Computed values

Compound, Symmetry, System, Functional, Remark, Result
reaction Ti(CH3CH(CH3)O)4* + H* → Ti(CH3CH(CH3)O)3* + CH3CH(CH3)OH* on Si-terminated C49-TiSi2(021) (axes a < c < b), -, -, r2SCAN+rVV10//rev-vdW-DF2, "the same calculation in rev-vdW-DF2 missed its lab check; the saddle is only one stage's, and another may be higher; a lower path, on which other bonds change too, may exist; DFT didn't follow the whole path", "ETS − EIS, with the reactants adsorbed separately as the initial state 2.28 eV"
hydroxylated α-Al2O3(0001) termination with 15.3 μ-OH/nm², -, "Ru atom (in C7H9Ru; bonded to 5 C, and to 3 O of the surface) of the adsorbed product of the step O-H* + Ru(EtCp)2 → O-Ru(EtCp)* + EtCpH, adsorbate coverage of 0.73 per nm²", HSE06 ΔSCF on r2SCAN+rVV10 geometries, not checked against measurements; the product may have lower forms; less sure for a transition metal in a compound, core-level Ru 3d5/2 binding-energy shift (relative to Ru bonded to 10 C in gaseous Ru(EtCp)2) -1.04 eV
amorphous InGaZnO4 with 6.9×10¹⁴ OH/cm², -, "reaction O-[C3H9Si]* + Hf(NMe2)4 → O-Hf(NMe2)3* + [C3H9Si]NMe2 (Hf(NMe2)4 = tetrakis(dimethylamido)hafnium) at a full inhibitor layer of (dimethylamino)trimethylsilane (bound by SiMe3(NMe2) + H* → SiC3H9* + C2H7N; 3.4 per nm²), less one molecule per cell,, 10 Pa gas pressure, 1.16 nm² cell", transition-state theory on rev-vdW-DF2//r2SCAN+rVV10, not checked against measurements; one patch of a glass that a learned potential made; the slab has a lower form; with estimated vibrations, "log10 of net reaction events per site per second at 150 °C, disregarding competing reactions -29.7; log10 of net reaction events per site per second at 250 °C, disregarding competing reactions -25.3; log10 of net reaction events per site per second at 350 °C, disregarding competing reactions -22.3"
Cu2O(100) with 5.6 bridging OH/nm² (model of native copper oxide), -, "reaction Ru(EtCp)2 → C14H17Ru* + H* (by C-H scission; Ru(EtCp)2 = bis(ethylcyclopentadienyl)ruthenium) at a full inhibitor layer of acetic acid (bound by AcOH + OH* → C2H3O2* + H2O; 5.6 per nm²), 10 Pa gas pressure, 1.43 nm² cell", transition-state theory on optB88-vdW//r2SCAN+rVV10, not checked against measurements; a higher saddle may lie on the way; other bonds change too; with estimated vibrations, "Ea(from adsorbed state, 250 °C) in the Arrhenius rate law 2.97 eV; common logarithm of the forward reaction rate coefficient (per second, from the adsorbed state) at 250 °C -14.6; log10 of the backward rate constant (s⁻¹) at 250 °C 6.9; log10 of the forward turnover frequency in s⁻¹ at 250 °C, neglecting the reverse reaction -22.0"
"V_O filled by two H in amorphous In-Ga-Zn-O, In:Ga:Zn = 10:1:1", -, -, DD-PBE0, a learned potential made the glass; not checked against measurements; a larger cell would probably lower r2SCAN's barrier at most sites, std. dev. over sites of the lowest activation energy Ea for forming H2 from two metal–hydrogen bonds in one step (charge 0) 0.35 eV
"hydroxylated monoclinic HfO2(-111) surface (2.3 terminal OH/nm², 2.3 bridging OH/nm²)", -, "N atom (bonded to 2 C and Zr, and to Hf of the surface) of intact adsorbed ZrCp(NMe2)3, adsorbate coverage of 0.76 per nm²", r2SCAN+rVV10, -, r(N-C) 1.48 Å; r(N-Zr) 2.27 Å; length of the N-Hf bond to the substrate 2.41 Å; vertical distance above the highest heavy atom of the adsorbate-free surface 0.9 Å
monoclinic gallium sesquioxide, -, "N in an interstitial position (N_i), charge 0, spin 1/2, about C1 symmetry, nucleus: O with 3 Ga at 1.83 to 1.95 Å, 2.74 Å from the atom with the most spin", r2SCAN on HSE06 geometries, in a test radical the isotropic part was over 25% off the all-electron value, ¹⁷O Fermi contact term -8.74 MHz; A_dip(¹⁷O) (A∥ = A_iso + 2A_dip) -2.49 MHz
a single Cu adatom on Ru(0001) with Pb in a quarter of its top layer, -, -, RPBE, the same calculation in r2SCAN+rVV10 missed its lab check on metal adatoms; the added element's arrangement is assumed, "adatom adsorption energy, E_ads = E(slab+atom) − E(slab) − E(atom) -2.497 eV"
"fluorinated bixbyite In2O3(111), 3.4 bridging F nm⁻², after 2.3 O nm⁻² were each replaced by 2 F", -, "reaction O(surface) + F2(g) → 2 F(surface) + 1/2 O2(g), periodic surface cell, 1.78 nm² in area", HSE06//r2SCAN+rVV10, "not checked against measurements; a rebuilt layer, which a real surface needn't reach", "integral reaction energy at this coverage, averaged from zero coverage -4.40 eV"
NiSi, Pnma, "Y migration by the vacancy mechanism, on Ni's site, paired with a vacancy of Ni, axes b < a < c", optB86b-vdW on r2SCAN geometries, the same calculation in r2SCAN missed its lab check, activation energy of diffusion at a fixed vacancy concentration 0.57 eV
clean Cu(111) single-crystal surface, -, "ordered monolayer of the amine C4H11N (R-NH2 → RNH2*, R = butyl), molecules packed at 5.21 per nm², 2 to a cell", rev-vdW-DF2, not every molecule is bonded to the surface, "number of gauche torsions along the tails, Ng 0 per cell; avg. no. of bonds to substrate 0.5 per molecule; length of the bond between the molecule's nitrogen atom and the surface copper atom 2.15 Å"
pair of neutral Na and Sc atoms in vacuum, -, "lowest electronic state found, interaction energy divided by the bare nuclear Coulomb repulsion", scalar-relativistic r2SCAN, not checked against measurements, V(r)/[Z₁Z₂e²/(4πε₀r)] at a separation of 1.5 Å 0.00401; V(r)/[Z₁Z₂e²/(4πε₀r)] at a separation of 1.6 Å 0.00294; V(r)/[Z₁Z₂e²/(4πε₀r)] at a separation of 1.8 Å 0.00162; V(r)/[Z₁Z₂e²/(4πε₀r)] at a separation of 2 Å 0.000883; V(r)/[Z₁Z₂e²/(4πε₀r)] at a separation of 2.2 Å 0.000415; V(r)/[Z₁Z₂e²/(4πε₀r)] at a separation of 2.4 Å 0.000105
decomposition of adsorbed SiF2(CH3)2 to adsorbed SiF2CH3 and adsorbed CH3 on the W(110) surface, -, -, rev-vdW-DF2, the saddle is mainly another motion than the bond's breaking, "TS C···Si distance (bond cleavage) 1.93 Å; magnitude of the imaginary vibrational wavenumber at the saddle point, slab kept rigid 77 cm⁻¹; total net Bader charge of the adsorbed species in the TS geometry -0.52 e; zero-point energy correction to the forward activation energy -0.07 eV"
gas-phase ion-pair formation e⁻ + TaCl4(acac) → TaCl3(acac)⁺ + Cl⁻ + e⁻, -, acac: acetylacetonato, ωB97M-V//ωB97X-D3(BJ), not checked against measurements, thermochemical onset at 0 K 6.41 eV
SiBrCl3 surface species on a NbSi2(10-12) slab with silicon termination, -, -, detailed balance with unit sticking on optB88-vdW//rev-vdW-DF2, the same calculation in rev-vdW-DF2 missed its lab check on binding energies, log10(k_des/s⁻¹) at 200 °C 11.3; log10(k_des/s⁻¹) at 300 °C 12.1; log10(k_des/s⁻¹) at 400 °C 12.7
subsurface O_i beneath Al/Sc-terminated Al3Sc(111), -, "10.3 O/nm² adlayer (9 per cell), weakest-bound atom placed in its most stable position 2.15 to 4.3 Å beneath the surface, all others adsorbed", rev-vdW-DF2, "this method missed its lab check on pure metals; the layer reconstructs the surface, and other reconstructions may be lower", energy relative to the O adatom 1.24 eV
Ta(HBr)NBr4* decomposition to TaNBr4* and HBr* over the N-terminated (10-11) facet of epsilon-TaN, -, -, rev-vdW-DF2, this method puts whole depositions too far uphill, "surface reaction energy ΔE, each adsorbate in its own cell -2.10 eV"
wurtzite AlN with 25% Sc on the cation sublattice, -, "(0001) film, -3% biaxial strain, Al36Sc12N48 SQS cell, homogeneous polarization switching via the h-BN-like structure", r2SCAN+rVV10, -, Psp (half the switching charge along c) 134.4 μC/cm2; mean anion–cation relative displacement 1.254 Å; effective charge per anion over the polarization reversal path -2.91 e
S_W substitutional defect at the (112) symmetric [1-10]-tilt grain boundary in C11b WSi2, -, "most energetically favourable site, 1 impurity atom per 0.82 nm²", r²SCAN, -, shortest S-Si distance from the solute 2.33 Å; shortest S-W distance from the solute 2.57 Å; V_Vor(S solute) 16.4 Å^3
aluminium (Al), Fm-3m, Be at a substitutional site (BeAl), LAK + defect scattering theory, -, specific residual resistivity (dilute limit) 0.177 μΩ cm per at.%
amorphous Si3N4 with NH2 and NH surface densities of 4.3 and 4.3 nm⁻², -, "etch step (*N)2Si(OH)2 + H2O(g) → (*N)Si(OH)3 + *NH (H2O breaking the Si-N back bond; once the site has reacted with 1 H2O), reacting Si: initial d(Si-O) = 1.63, 1.66 Å, d(Si-N) = 1.75, 1.79 Å, 1.75 Å bond broken, 1.16 nm² supercell", transition-state theory on HSE06-D3(BJ)//r2SCAN+rVV10, "r2SCAN+rVV10 missed its lab check on barriers; its edge-sharing tetrahedra may be unusually reactive; one patch of a glass that a learned potential made; one site of one small amorphous model; the surface is metastable, as it has a lower form", log10 of the reaction rate per free site in s⁻¹ from the gas phase at 1 Torr and 25 °C -20.3; log10 of the reaction rate per free site in s⁻¹ from the gas phase at 1 Torr and 250 °C -11.1; log10 of the reaction rate per free site in s⁻¹ from the gas phase at 1 Torr and 600 °C -6.1; log10 of the rate constant in s⁻¹ for reaction from the adsorbed state at 25 °C -18.3; log10 of the rate constant in s⁻¹ for reaction from the adsorbed state at 250 °C -5.4; log10 of the rate constant in s⁻¹ for reaction from the adsorbed state at 600 °C 1.4
pair of neutral Be and Bi atoms in vacuum, -, "lowest electronic state found, relative to the separated-atom limit", scalar-relativistic r2SCAN, "not checked against measurements; lacks spin-orbit coupling, which matters here", interatomic potential at 1.4 Å 11.35 eV; interatomic potential at 1.5 Å 7.325 eV; interatomic potential at 1.6 Å 4.477 eV; interatomic potential at 1.8 Å 1.134 eV; interatomic potential at 2 Å -0.304 eV; interatomic potential at 2.2 Å -0.853 eV
"TiO2 (anatase, 8 f.u. cell, 4 Si in place of Ti)", -, "single stress-free SQS cell, P2221, axes as in undistorted anatase, a ≤ b, mechanically clamped monodomain at 0 K", r2SCAN+rVV10 with PBEsol's Born charges and ε∞, this method missed its lab check; a very soft mode makes the permittivity uncertain along one axis, average static dielectric constant 19.3; static dielectric constant ε0 in the a direction 21.8; total (electronic + ionic) dielectric constant along b 21.8; static permittivity εc 14.2
"ring-opening step C6(ring, ad) → C6(chain, ad) at the Ir(211) surface", -, "chain-C6: a chain of bare carbon atoms, ring-C6: a ring of bare carbon atoms", r2SCAN+rVV10//rev-vdW-DF2, the same calculation in rev-vdW-DF2 missed its lab check, forward activation barrier from the adsorbed reactant 0.85 eV